DFT results

crystal; space group; system; functional; result
ZnIn2Se4; I-4; +2.25% biaxial strain in the (001) plane, other dimensions held; DFT (r2SCAN); "mean distance to the nearest neighbour 2.532 Å; shortest distance from Zn to its first shell of neighbours 2.496 Å; longest distance from Zn to its first shell of neighbours 2.496 Å"
LiGaCl4; C2/m; +3% uniaxial strain along [010], other dimensions held; PBE+D3(BJ); "mean distance to the nearest neighbour 2.386 Å; shortest distance from Ga to its first shell of neighbours 2.284 Å; longest distance from Ga to its first shell of neighbours 2.485 Å"
TiSi; Cmmm; +3% biaxial strain in the (100) plane, other dimensions held; DFT-PBEsol; "mean distance to the nearest neighbour 2.662 Å; shortest distance from Si to its first shell of neighbours 2.662 Å; longest distance from Si to its first shell of neighbours 2.879 Å"
TlGaTe2; -; 2D sheet, uniaxially strained in-plane by +1.5%, normal to a shortest lattice vector, remaining dimensions unchanged; DFT-PBEsol; "mean distance to the nearest neighbour 2.697 Å; height between the outermost atoms 5.299 Å; shortest distance from Te to its first shell of neighbours 2.714 Å; longest distance from Te to its first shell of neighbours 2.858 Å"
proustite (Ag3AsS3); -; +3% strain along [0001], no Poisson relaxation; DFT-PBEsol; "mean distance to the nearest neighbour 2.351 Å; shortest distance from As to its first shell of neighbours 2.302 Å; longest distance from As to its first shell of neighbours 2.302 Å"
rhombohedral Sc2BiAlO6; R3, rhombohedral; [11-20], [0001] shear strain component = +2.25%; DFT-PBE; "mean distance to the nearest neighbour 2.018 Å; shortest distance from Sc to its first shell of neighbours 2.060 Å; longest distance from Sc to its first shell of neighbours 2.283 Å"
tetragonal BaFBr; P4/nmm, tetragonal; cell parameters taken from SrFBr; DFT-PBEsol; "mean distance to the nearest neighbour 2.764 Å; mean distance from the Ba site to its 4 nearest neighbours 2.557 Å"
rhombohedral Sc4InAl2N7; R3m, rhombohedral; +1.5% strain along [1-100], no Poisson relaxation; DFT-PBE; "mean distance to the nearest neighbour 2.200 Å; shortest distance from N to its first shell of neighbours 2.139 Å; longest distance from N to its first shell of neighbours 2.313 Å"
tetragonal InCrCN; P4/mmm, tetragonal; cell parameters taken from InTiCN; DFT-PBE; "mean distance to the nearest neighbour 2.236 Å; mean distance from the Cr site to its 6 nearest neighbours 2.285 Å"
orthorhombic CaCO3; Pnma, orthorhombic; biaxially strained by +2.4% in the (001) plane, cell otherwise fixed; DFT (r2SCAN); "mean distance to the nearest neighbour 1.516 Å; shortest distance from O to its first shell of neighbours 1.286 Å; longest distance from O to its first shell of neighbours 1.299 Å"
cubic ZnMn2Se4; Fd-3m, cubic; biaxially strained by +2.4% in the (001) plane, cell otherwise fixed; DFT-PBE; "mean distance to the nearest neighbour 2.549 Å; shortest distance from Se to its first shell of neighbours 2.532 Å; longest distance from Se to its first shell of neighbours 2.625 Å"
trigonal ordered Mg0.25Cd0.5Zn0.25S; P3m1, trigonal; +1.6% strain along [11-20], no Poisson relaxation; DFT-PBEsol; "mean distance to the nearest neighbour 2.438 Å; shortest distance from Cd to its first shell of neighbours 2.505 Å; longest distance from Cd to its first shell of neighbours 2.537 Å"